ordered Na0.5Li0.5ScS2 (P3m1), -4.5% (0001) biaxial strain, out-of-plane dimension fixed by HSE06 → nearest-neighbor distance averaged over all atoms 2.565 angstrom, shortest bond length from Li to its first coordination sphere 2.546 angstrom, maximum distance from Li to its first-shell neighbors 2.667 angstrom
Cr3Mo3Si2 (R-3), +2% uniaxial strain along [1-100], other dimensions held by r2SCAN → D(E) averaged from about 0.4 eV below to about 0.4 eV above EF 0.611 states/eV per atom, E_strain 6.828 meV per atom, uniaxial normal stress (compression negative) 8.346 GPa
ordered Mg0.5Zn0.5Se (P-6m2) by LDA (remark: without LO-TO splitting) → highest-frequency Γ mode without LO–TO splitting 328 cm-1
Cr2LiIO6 (R3) by r2SCAN → formation enthalpy -1.63 eV/atom
YCa3 (Cmmm), at 6 GPa by GAM → cell volume per atom 32.2 Å³ per atom
Ag3Au2Y3 (P-62m), +3% strain applied along the [11-20] axis by HSE06 → D(E) averaged from about 0.2 eV below to about 0.2 eV above EF 0.384 states/eV per atom
NbHf4C5 (I4/m) by PBEsol → cell volume per atom 11.9 Å³ per atom
Ni3PdCo3Fe7 (P4mm), [001], [100] shear strain component = +5.4% by rVV10 → D(E) averaged from about 0.4 eV below to about 0.4 eV above EF 1.027 states/eV per atom, spin polarisation in the vicinity of the Fermi level -39.95 %, largest on-site spin moment 2.683 Bohr magnetons
FeI3 (iron(III) iodide) (R-3), at the lattice parameters of RuI3 by r2SCAN+rVV10 → computed electronic band gap 0.17 eV
Sn2Tl4FeSc2 (I4/mmm) by PBEsol → formation enthalpy -0.04 eV/atom
Pt3NiZn (Cmcm), spins ferromagnetic by r2SCAN → cell volume per atom 14.0 Å³ per atom
CoAg2SiTe4 (I-42m), (001) in-plane biaxial strain of +2.4% by mBEEF → largest on-site spin moment 2.322 Bohr magnetons
GaMo3Nb3Ge (R3) by r2SCAN → mass density 9.187 g cm⁻³, nearest-neighbor distance averaged over all atoms 2.587 angstrom, a-axis lattice constant 7.128 angstrom, c-axis lattice parameter 8.737 angstrom, average Ga-site bond length (12 nearest neighbors) 2.820 angstrom
Li2MgSiSe4 (I-42m) by PBEsol → mass density 3.408 g cm⁻³, nearest-neighbor distance averaged over all atoms 2.383 angstrom, a-axis lattice constant 5.672 angstrom, c-axis lattice parameter 11.58 angstrom, average Li-site bond length (4 nearest neighbors) 2.510 angstrom
B3NP2 (P3m1) by r2SCAN → cell volume per atom 9.8 Å³ per atom
ordered Sr0.5Ca0.5PdGa2Si (C2) by r2SCAN+SOC (remark: doubtful: it includes the strain energy of another functional's geometry) → formation enthalpy -0.61 eV/atom
YbSb2O4I (P4/mmm) by SCAN (remark: doubtful: it includes the strain energy of another functional's geometry) → formation enthalpy -1.90 eV/atom
Mo3VS2Se6 (Pm), +2.4% biaxial strain in the (001) plane, other dimensions held by r2SCAN+D3(BJ) → D(E) averaged from about 0.4 eV below to about 0.4 eV above EF 0.302 states/eV per atom, E_strain 15.17 meV per atom, ⟨σ∥⟩ (tension positive) 5.085 GPa
montroydite (HgO) (Pnma), -1.6% uniaxial strain along [010] by DD-r2SCANH → computed minimum direct energy gap 2.809 eV, median photon energy hν for optical transitions 7.043 eV
ordered MgMnS1.5Te0.5 (Cm), up-up-down spin configuration by LDA+U → largest on-site spin moment 4.251 Bohr magnetons, ΔE vs. the calculation with initially parallel spins -67.56 meV per Mn atom
AlNdSi2 (P-3m1), +2.4% (0001) biaxial strain, out-of-plane dimension fixed by PBEsol (remark: doubtful) → maximum distance from Nd to its first-shell neighbors 3.497 angstrom
Rb2SrF2I2 (I4/mmm), on the lattice of Rb2CaF2I2 by OFR2 → hole effective mass mh* harmonically averaged over directions 0.987 m_0
ordered PbS0.4Se0.2Te0.4 (I4mm) by LAK → electron effective mass 0.59 m_0
AlCo2Mn (Fm-3m) by PBEsol+DMFT → maximum PM-phase persistent d-shell moment 3.186 Bohr magnetons, largest instantaneous d-shell magnetic moment 3.420 Bohr magnetons
TiGeO4 (I-4), (001) in-plane biaxial strain of +1.5% by MACE-MPA-0+D3(BJ) (machine-learned potential) → E_strain 0.640 meV per atom, ⟨σ∥⟩ (tension positive) 0.351 GPa
ZrCdSi2O7 (C2), ε = -4.5% along [100], all other strain components zero by MACE-MPA-0 (machine-learned potential) → E_strain 19.15 meV per atom, uniaxial normal stress (compression negative) -11.16 GPa
Li4Au4Ge (I4/mmm) by PBEsol → B0 70 GPa
Al4CuAg2 (R3m), (0001) in-plane biaxial strain of -3% by r2SCAN → (0001) out-of-plane strain 2.555 %
Au2Bi3 (P63/mmc) by AM05 → cell volume per atom 26.7 Å³ per atom
TiFePt2 (I4/mmm) by optB86b-vdW → formation enthalpy -0.70 eV/atom
Sn4PdNiOs2Ta4 (I-4), (001) in-plane biaxial strain of +1.5% by r2SCAN+rVV10 → electron effective mass 0.74 m_0
Sb2Se2Te (R-3m), -1% strain applied along the [11-20] axis by rSCAN → computed minimum direct energy gap 0.650 eV